* β-Si3N4(0001), 6.0 nm⁻² NH2 + 6.0 nm⁻² NH, + 5.3 nm⁻² HCl, one impact of a neutral 25 eV Ar atom, normal incidence, aimed 0.1 Å from the highest Si atom, on a line passing 1.22 Å from an H 4.1 Å above the top and 0.33 Å from an H 3.1 Å above the top, slab at 0 K: r2SCAN molecular dynamics (remark: the total energy wasn't well conserved; one trajectory, not a mean) largest recoil energy imparted to any one silicon atom of the target 0.38 eV, largest recoil energy imparted to any one nitrogen atom of the target 10.29 eV, largest recoil energy imparted to any one hydrogen atom of the target 2.24 eV, largest recoil energy imparted to any one chlorine atom of the target 3.49 eV